Computed values

* epsilon-FeSi, -4.5% biaxial strain in the (110) plane, other dimensions held: hybrid DFT (HSE06) mean distance to the nearest neighbour 2.180 Å, shortest distance from Fe to its first shell of neighbours 2.159 Å, longest distance from Fe to its first shell of neighbours 2.660 Å
* BaPdBi2 intermetallic (space group Cmcm): PET-MAD-S 1.6 (machine-learned potential) energy of formation -0.8 eV/atom